Calculated properties

r²SCAN+rVV10 run on BiInTe (Pnma) finished: Bader partial charge averaged over Bi sites = 0.01 e, Bader partial charge averaged over In sites = 0.64 e, Bader partial charge averaged over Te sites = -0.65 e
r2SCAN meta-GGA run on AuIn₂Mg₆ (P6̄2m) finished: Bader partial charge averaged over Mg sites = 1.45 e, Bader partial charge averaged over Au sites = -3.62 e, Bader partial charge averaged over In sites = -2.53 e